| formula | case | theory | remark | minimum Ru–Ru bond length, adsorbate to surface [angstrom] | maximum change in Ru–C bond length upon adsorption [angstrom] | maximum change in C–C bond length upon adsorption [angstrom] |
|---|---|---|---|---|---|---|
| (benzene)(1,3-cyclohexadiene)ruthenium adsorbed on bare RuAl(110) | coverage 1.00 per nm², intact | r2SCAN+rVV10 | partly dissociated, with a bond stretched by over 18%; at best metastable, as a reacted form is lower in r2SCAN+rVV10 | 2.35 | 1.938 | 0.110 |